optB88-vdW//rev-vdW-DF2 gives C2H4(ads) → CH2CH(ads) + H(ads) on TiN(100) with mixed N/Ti termination (remark: not checked against measurements) a ΔE_rxn (species adsorbed separately) of 0.91 eV.
r2SCAN+rVV10 predicts that the reaction GeCl2(g) → GeCl2* (addition to dangling bonds; the Ge atom bridges the two sites) at neighbouring atoms of two dimers in one row (bare Ge and bare Ge) on clean Si(001)-2×1 (2.36 nm² cell) (remark: not checked against measurements; a state with two lone dangling bonds may have a lower, spin-polarized form) has a product energy referenced to the separated reactants of -1.68 eV.
RPBE//rev-vdW-DF2 gives the reaction CH3NCCH2* → CH3NCCH* + H* on Ru(10-11) (remark: not checked against measurements) a ΔE_rxn (species adsorbed separately) of -0.20 eV.
RPBE//rev-vdW-DF2 predicts that the reaction RhF6* + Al* → RhF5* + AlF* on Rh(111) (remark: this method puts whole depositions too far uphill) has a ΔE_rxn (species adsorbed separately) of -3.09 eV.
r2SCAN+rVV10//rev-vdW-DF2 gives the reaction HCl* → Cl* + H* on Si-terminated tetragonal MoSi2(112) precovered with 8.1 Cl per nm² (1.24 nm² cell) (remark: not checked against measurements; the surface itself rearranges; the layer rearranges into a lower form than its reference; the layer has a lower arrangement that the search missed; may include a further rebuilding of the surface) a ΔE_rxn (species adsorbed separately) of -0.42 eV.
HSE06-D3(BJ)//r2SCAN+rVV10 with a CCSD(T) cluster correction gives the etch step (*O)2SiF2 + Cl2(g) → (*O)SiClF2 + *OCl (Cl2 breaking the Si-O back bond) on geminal-silanol-terminated α-quartz SiO2(0001) (9.7 OH nm⁻²) (computational cell spanning 1.44 nm² in the surface plane) (remark: not checked against measurements; a ligand bridges two atoms, which the equation doesn't show) a relative energy of the product (separated reactants = 0) of 2.39 eV.
r2SCAN+rVV10//rev-vdW-DF2 predicts that the reaction CO* → C* + O* on Si-terminated Mo3Si(110) (remark: not checked against measurements) has a ΔE_rxn (species adsorbed separately) of 0.72 eV.
HSE06-D3(BJ)//r2SCAN+rVV10 predicts that the reaction [C2H5O]* + HfCl4 → Cl* + [C2H5O]HfCl3 at a full inhibitor layer of ethanol (bound by EtOH + OH* → C2H5O* + H2O; 5.9 per nm²), less one molecule per cell, on a-HfO2 with an OH site density of 6.7 sites/nm² (cell footprint 1.19 nm²) (remark: not checked against measurements; in the adsorbed product the ligand only bridges to the surface; one patch of a glass that a learned potential made) has a reaction energy with the products still adsorbed, referenced to the separated reactants of -1.79 eV.
optB88-vdW//rev-vdW-DF2 gives the reaction H2* → 2 H* on Al/Ni-terminated NiAl(110) precovered with 12.8 Al per nm² (0.94 nm² of surface per periodic cell) (remark: not checked against measurements) a ΔE_rxn (species adsorbed separately) of -0.15 eV.
optB88-vdW//r2SCAN+rVV10 gives the reaction Ru(tmm)(CO)3 → Ru(tmm)(CO)2* + CO (Ru(tmm)(CO)3 = tricarbonyl(trimethylenemethane)ruthenium) at a full inhibitor layer of acetic acid (bound by AcOH + OH* → C2H3O2* + H2O; 3.9 per nm²), less one molecule per cell, on a-Ta2O5 with an OH site density of 4.7 sites/nm² (cell footprint 1.27 nm²) (remark: not checked against measurements; one patch of a glass that a learned potential made; other bonds change too; the slab has a lower form) a reaction energy with the products still adsorbed, referenced to the separated reactants of 0.14 eV and an energy of the separated products relative to the separated reactants of 0.33 eV.
optB88-vdW//r2SCAN+rVV10 predicts that the reaction O-H* + Ru(EtCp)2 → O-Ru(EtCp)* + EtCpH (Ru(EtCp)2 = bis(ethylcyclopentadienyl)ruthenium) on β-Si3N4(0001) with mixed OH/NH termination (6.0 and 6.0 groups per nm², respectively) (cell footprint 1.50 nm²) (remark: not checked against measurements; the slab has a lower form) has a reaction energy with the products still adsorbed, referenced to the separated reactants of 0.33 eV, an energy of the separated products relative to the separated reactants of 1.72 eV, an energy of the separated products relative to the separated reactants, with surface annealing of 1.64 eV and a product desorption energy of 1.39 eV.
r2SCAN+rVV10//rev-vdW-DF2 gives the surface reaction HCOOH(ads) + O(ads) → HCOO(ads) + OH(ads) on Mo(110) bearing 6.2 preadsorbed O per nm² (1.12 nm² of surface per periodic cell) (remark: not checked against measurements; the layer rearranges into a higher form than its reference, and a lower one may exist) a ΔE_rxn (species adsorbed separately) of -0.41 eV.
rev-vdW-DF2//r2SCAN+rVV10 predicts that the reaction BuSH → SBu* + H* (by S-H scission; BuSH = butanethiol) on clean (100) surface of copper (cell footprint 1.01 nm²) (remark: not checked against measurements) has a reaction energy to the adsorbed products relative to the separated reactants (annealed surface) of -1.90 eV.
rev-vdW-DF2 predicts that BHN(CH3)2* → BN(CH3)2* + H* on W(110) (remark: not checked against measurements) has a ΔE_rxn (species adsorbed separately) of -0.10 eV.
r2SCAN+rVV10//rev-vdW-DF2 predicts that the reaction Ta((CH3)3CN)(N(CH3)2)* → Ta((CH3)3CN)* + N(CH3)2* on Al-terminated Al3Ta(110) (remark: this method puts whole depositions too far uphill) has a ΔE_rxn (species adsorbed separately) of 0.82 eV.
HSE06-D3(BJ)//r2SCAN+rVV10 gives the ligand transfer F* + Hacac → acac* + HF, which hands acac to the added Zr atom (originally bonded to 6 F) on (100) surface of β-ZrF4 with one ZrF4 unit added (simulation cell with a 1.54 nm² cross-section parallel to the surface) (remark: not checked against measurements; a surface atom is also pulled from its site) a net reaction energy including product desorption, relative to the separated reactants of -0.75 eV, a reaction energy to the adsorbed products, referenced to the separated reactants, excluding desorption of -1.34 eV and a desorption energy (E_des) of the gas-phase product of 0.59 eV.